Simulation summary

According to DFT-r2SCAN, InCu5 [No. 10] has a density of states within about 0.4 eV of the Fermi level of 0.308 states/eV per atom and a highest zone-centre vibration of the computed cell of 236.2 cm⁻¹. At the DFT-HSE06 level, GaIrCa2N [No. 123] shows a density of states within about 0.4 eV of the Fermi level of 0.379 states/eV per atom and a highest zone-centre vibration of the computed cell of 851.9 cm⁻¹. According to r²SCAN+SOC, Mn4Fe [No. 87] (at 8 GPa) has a density of states within about 0.4 eV of the Fermi level of 0.865 states/eV per atom, a largest spin moment on one atom of 2.265 μB and a largest orbital moment on one atom, in size of 0.031 μB. At the v2-sregTM level, TaMnS4 [P2/m] shows a density of states within about 0.4 eV of the Fermi level of 0.431 states/eV per atom, a spin polarisation near the Fermi level of 19.11 % and a largest spin moment on one atom of 3.340 μB. According to AM05, Si3O4 [No. 55] has a density of states within about 0.4 eV of the Fermi level of 0.089 states/eV per atom. According to DFT-HSE06, NbTa5N6 [No. 44] has a density of states within about 0.4 eV of the Fermi level of 0.085 states/eV per atom. At the DFT-r2SCAN level, W2MoTa6Ti3 [No. 71] shows a density of states within about 0.4 eV of the Fermi level of 1.095 states/eV per atom, a highest zone-centre vibration of the computed cell of 240.3 cm⁻¹ and an energy of mixing from TiTa2Mo and TiTa2W in the Immm structure of 0.390 meV/atom. At the r²SCAN+D3(BJ)+SOC level, Ag2Au [No. 12] shows a density of states within about 0.4 eV of the Fermi level of 0.240 states/eV per atom. According to r²SCAN+rVV10, Ta4Si3GeS4 [No. 121] has a density of states within about 0.4 eV of the Fermi level of 0.382 states/eV per atom. According to DFT-r2SCAN, IrTeS2 [No. 12] has a density of states within about 0.4 eV of the Fermi level of 0.277 states/eV per atom and a highest zone-centre vibration of the computed cell of 382.5 cm⁻¹. At the DFT-HSE06 level, HgZnPd2Pt8 [No. 139] (on the lattice of Pt8Ni2ZnHg) shows a density of states within about 0.4 eV of the Fermi level of 0.793 states/eV per atom. According to DFT (LDA), CuCo [No. 194] has a density of states within about 0.4 eV of the Fermi level of 1.130 states/eV per atom, a spin polarisation near the Fermi level of -60.18 % and a largest spin moment on one atom of 1.406 μB. According to TPSS, paramontroseite VO2 [Pnma] (+1.8% shear strain between [001] and [100]) has a density of states within about 0.4 eV of the Fermi level of 0.463 states/eV per atom, a spin polarisation near the Fermi level of 97.27 % and a largest spin moment on one atom of 1.041 μB. According to DFT (LDA), AlB2-type vanadium diboride has a density of states within about 0.4 eV of the Fermi level of 0.384 states/eV per atom. At the DFT-PBEsol level, Ga3AlPBi3 [Pmm2] shows a density of states within about 0.4 eV of the Fermi level of 0.090 states/eV per atom, a shear modulus (Hill average) of 25.36 GPa, a Young's modulus (Hill average) of 64.99 GPa, a highest zone-centre vibration of the computed cell of 351.1 cm⁻¹, a Poisson's ratio (Hill average) of 0.281 and a longitudinal speed of sound in a polycrystal of 3.569 km/s. According to DFT-PBEsol, BaAu2GaIn [F222] has a density of states within about 0.4 eV of the Fermi level of 0.547 states/eV per atom and a highest zone-centre vibration of the computed cell of 157.8 cm⁻¹.